First-principles data

BeTe₄Zn₃ in P4̄3m, No. 215 | AMSET (on r²SCAN's bands) | electron mobility μ_n in the solar cell: 167.3 cm²/Vs | μ_h in the photovoltaic cell: 91.4 cm²/Vs
AlGaS₂Se in Cmc2₁, No. 36 | AMSET (on r²SCAN's bands) | electron mobility μ_n in the solar cell: 102.5 cm²/Vs | μ_h in the photovoltaic cell: 28.5 cm²/Vs
HoMoB4 in Pbam | AMSET (on r²SCAN's bands) | electron mobility μ_n in the solar cell: 364.9 cm²/Vs | μ_h in the photovoltaic cell: 431.1 cm²/Vs
AsGeMgP in I2₁2₁2₁, No. 24, light: 520, lifetime: 1, gap: G0W0, bands: semilocal | AMSET (on r²SCAN's bands) | electron mobility μ_n in the solar cell: 282.4 cm²/Vs | μ_h in the photovoltaic cell: 299.5 cm²/Vs